We ran r2SCAN meta-GGA on NbPd2 (space group #71) (at p = 2 GPa) and found that its cell length a is 2.816 Å, its unit cell dimension b is 3.920 Å, its c-axis length is 8.387 Å, its mass density is 10.97 g/cc, its mean distance to the closest neighbouring atom is 2.788 Å and its d_min(Pd–first shell) is 2.788 Å.